Ti4Mg4SrBaO14 in Cm
functional: optPBE-vdW
remark: doubtful: it includes the strain energy of another functional's geometry
E_mix (ref. SrMg2Ti2O7 and BaMg2Ti2O7, both Cm): 1.053 meV/atom